Simulation summary

Crystal & System & Functional & Remark & O K-edge XANES onset shift (same atom, with defect minus without) [eV] & O K-edge XAS centroid shift vs. the same atom in the defect-free structure [eV] \\
\hline
a-InGaO (In:Ga = 1:5) & O atom (neighbours Ga at 1.82 Å (which has 4 O), Ga at 1.97 Å (4 O), In at 2.10 Å (5 O); 2.28 Å from the defect) at an O vacancy (charge +2; the missing O was bonded to 1 In and 2 Ga; nearest metals Ga at 2.2 Å, In at 2.3 Å, Ga at 2.7 Å, Ga at 2.9 Å and Ga at 3.3 Å) & r²SCAN with a full core hole & such values missed their lab check; a learned potential made the glass & -0.26 & -0.21 \\
a-GaZnO (Ga:Zn = 2:1) & O atom (neighbours Ga at 1.85 Å (which has 4 O), Ga at 1.92 Å (4 O), Ga at 1.96 Å (5 O); 2.21 Å from the defect) at an O vacancy (charge +2; the missing O was bonded to 3 Ga; nearest metals Ga at 2.0 Å, Ga at 2.2 Å, Ga at 2.4 Å, Zn at 3.1 Å and Ga at 3.1 Å) & r²SCAN with half a core hole & such values missed their lab check; a learned potential made the glass & 0.41 & -0.17 \\